DFT results

crystal	space group	functional	result	lab value
TlAgCaF6	P42nm	HSE06	calculated min. direct gap 2.83 eV; calculated fundamental gap including spin–orbit effects 2.60 eV; calculated minimum direct band gap with spin-orbit coupling 2.76 eV	-
rhombohedral Mg2TeSe	R3m	r2SCAN+rVV10	in-plane (ab) electron effective mass 0.23 m_0; effective mass of electrons along the crystallographic c axis 0.22 m_0	-
kremersite ((NH4)2FeCl5·H2O)	-	r2SCAN+U+rVV10	mean Bader charge on nitrogen atoms -1.14 e; mean Bader charge on hydrogen atoms 0.52 e; mean Bader charge on iron atoms 1.74 e; mean Bader charge on oxygen atoms -1.24 e; mean Bader charge on chlorine atoms -0.68 e	-
tetragonal FeRuS2 (iron ruthenium sulfide)	P-4m2	r2SCAN+rVV10	Fermi-level DOS projected onto Fe 3d orbitals (per eV per Fe atom) 0.11; Fermi-level DOS projected onto Ru 4d orbitals (per eV per Ru atom) 0.12; Fermi-level DOS projected onto S 3p orbitals (per eV per S atom) 0.036	-
tetragonal Ba2NiN2 (barium nickel nitride)	I4/mmm	r2SCAN shifted to the HSE06 gap	ordinary refractive index at 589 nm 3.07; refractive index for 589 nm light polarised parallel to the c-axis 3.44	-
orthorhombic Cd(HF2)2	Fddd	r2SCAN	atomic volume 10.2 Å³/atom	-
tetragonal CoRh4Ga5 intermetallic	P4/mmm	r2SCAN	R at λ = 450 nm 47 %; R at λ = 550 nm 45 %; R at λ = 633 nm 49 %; R at λ = 650 nm 49 %	-
rhombohedral LiGeF3	R-3	HSE06	calculated min. direct gap 5.53 eV; calculated fundamental gap including spin–orbit effects 4.49 eV	-
orthorhombic KCdPuTe3 (potassium cadmium plutonium telluride)	Cmcm	r2SCAN+rVV10	mean Bader charge on potassium atoms 0.82 e; mean Bader charge on cadmium atoms 0.45 e; mean Bader charge on plutonium atoms 1.59 e; mean Bader charge on tellurium atoms -0.95 e	-
tetragonal Rh5Ir4 intermetallic	I4/mmm	r2SCAN	ρλ figure of merit along the worst transport axis 5.07 ×10⁻¹⁶ Ω m²	-
hexagonal CaNi3Ge2 (calcium nickel germanide)	P63/mmc	r2SCAN	400–700 nm absorption cross section per volume of a sphere in water in the small-particle limit 26 μm²/μm³; 700–1350 nm absorption cross section per volume of a sphere in water in the small-particle limit 5.3 μm²/μm³	-
orthorhombic Sr2Fe2O5 (strontium iron oxide)	Fmmm	r2SCAN+U	K/G 2.25; compressional wave velocity 6.26 km s⁻¹; S-wave velocity VS 3.31 km s⁻¹; mean acoustic wave velocity 3.70 km s⁻¹; θ_Debye 461 K; κ_min 1.3 W/m·K	-
orthorhombic UTcC2 (uranium technetium carbide)	Pnma	r2SCAN	D(EF) 0.50 per eV per atom	-
Cu2Zn	Cmmm	r2SCAN	distance between the nearest copper and zinc atoms 2.55 angstrom; shortest Cu–Cu distance 2.56 angstrom	-
orthorhombic silicon diselenide	-	r2SCAN+rVV10	modulus of rigidity 6.7 GPa; elastic modulus 17.4 GPa; ν 0.31; ρ 3.68 g/cm^3; bulk modulus (K) 11.8 GPa; universal anisotropy factor AU 22	density 3.65 g/cm³
monoclinic C10H18N2O7	Pc	HSE06	calculated min. direct gap 6.72 eV; calculated fundamental gap including spin–orbit effects 6.69 eV	-
trigonal BaEuCu2Sb2 (barium europium copper antimonide)	P-3m1	r2SCAN+rVV10	R at λ = 450 nm 41 %; R at λ = 550 nm 50 %; R at λ = 633 nm 49 %; R at λ = 650 nm 48 %	-
orthorhombic Y6Rh2Bi intermetallic	Immm	r2SCAN	distance between the nearest yttrium and rhodium atoms 2.71 angstrom; distance between the nearest yttrium and bismuth atoms 3.16 angstrom	-
CaZr4N5	Immm	r2SCAN	Fermi-level DOS projected onto Ca 3d orbitals (per eV per Ca atom) 0.12; Fermi-level DOS projected onto Zr 4d orbitals (per eV per Zr atom) 0.48; Fermi-level DOS projected onto N 2p orbitals (per eV per N atom) 0.094	-
NdPt4In	F-43m	r2SCAN	absorptive part of the interband relative permittivity at 3 eV 14; absorptive part of the interband relative permittivity at 5 eV 7.3	-
tetragonal BaFeSi3 (barium iron silicide)	I4mm	r2SCAN	Drude plasma frequency 4.04 eV; Fermi-surface rms average of vF 4.77 ×10⁵ m/s; product of electrical resistivity ρ and carrier mean free path λ 16.7 ×10⁻¹⁶ Ω m²; min. plasma freq. 2.91 eV; Drude plasma energy (maximum over directions) 4.50 eV; resistivity–mean free path product along the best axis 13.9 ×10⁻¹⁶ Ω m²	-
monoclinic Tl5CeSe4 (thallium cerium selenide)	C2/m	r2SCAN+rVV10	atomic volume 31.2 Å³/atom	-
cubic Ra2CmSbO6	Fm-3m	HSE06	calculated band-gap energy 4.15 eV	-
orthorhombic copper germanium selenide	-	r2SCAN	R at λ = 450 nm 29 %; R at λ = 550 nm 29 %; R at λ = 633 nm 27 %; R at λ = 650 nm 27 %	-
RuRhIn2	Fm-3m	r2SCAN	incompressibility 178 GPa	-
trigonal Pt2RhTe6 (platinum rhodium telluride)	P-31m	r2SCAN+rVV10	CIE L* 82; a* -1; b* -1; CIE 1976 a,b chroma 1	-
monoclinic MoNi2Pt2 intermetallic	C2/m	r2SCAN	average QTAIM atomic volume of Mo 12.4 Å^3; average QTAIM atomic volume of Ni 10.6 Å^3; average QTAIM atomic volume of Pt 16.6 Å^3	-
orthorhombic BaSrSb3 (barium strontium antimonide)	Pnna	r2SCAN+rVV10	Fermi-level DOS projected onto Ba 5d orbitals (per eV per Ba atom) 0.17; Fermi-level DOS projected onto Sr 4d orbitals (per eV per Sr atom) 0.16; Fermi-level DOS projected onto Sb 5s orbitals (per eV per Sb atom) 0.035; Fermi-level DOS projected onto Sb 5p orbitals (per eV per Sb atom) 0.33	-
tetragonal HfRh2Al5 intermetallic	I4/mmm	r2SCAN	mean Bader charge on hafnium atoms 0.82 e; mean Bader charge on rhodium atoms -2.65 e; mean Bader charge on aluminum atoms 0.89 e	-
SrZnBiH	P3m1	r2SCAN shifted to the HSE06 gap	ordinary refractive index at 589 nm 4.05; refractive index for 589 nm light polarised parallel to the c-axis 3.35	-
Sc2Ir6C	Fm-3m	r2SCAN	formation energy -0.66 eV atom⁻¹	-
orthorhombic WMoNiB2 (tungsten molybdenum nickel boride)	Imm2	r2SCAN	D(EF) 0.32 per eV per atom	-